rev-vdW-DF2 run on reaction SiH2I2* → SiH2I* + I* on Si-terminated IrSi(011) (axes b < a < c) precovered with 2.5 CH2CHCH2 per nm², 1.57 nm² cell (remark: the saddle is mainly another motion than the bond's breaking) finished: transition-state I–Si bond length for the bond being broken = 2.54 Å, magnitude of the imaginary vibrational wavenumber at the saddle point, slab kept rigid = 92 cm-1, Bader charge on the adsorbate in the transition state (net) = 0.06 e, ZPE correction to the forward barrier = -0.08 eV